Calculated properties

compound; case; theory; remark; log10 K_assoc at T = 25 °C
reaction [Cu(H₂O)₆]²⁺ + C₆H₅O₇³⁻ ⇌ [Cu(C₆H₅O₇)(H₂O)₃]⁻ + 3 H₂O in aqueous solution; ligand, in any protonation state: citrate; r²SCAN-D4/SMD//B3LYP-D4 with no outer waters; "the same calculation in ωB97M-V/SMD missed its lab check; the method's mean absolute error on like measurements is 8.8 log units"; 24.2
inner-sphere complex formation in water ([In(H₂O)₆]³⁺ + F⁻ ⇌ [InF(H₂O)₅]²⁺ + H₂O); -; LC-ωPBE-D3(BJ)/SMD//B3LYP-D4 with no outer waters; "the same calculation in ωB97M-V/SMD missed its lab check; the method's mean absolute error on like measurements is 8.8 log units"; 20.3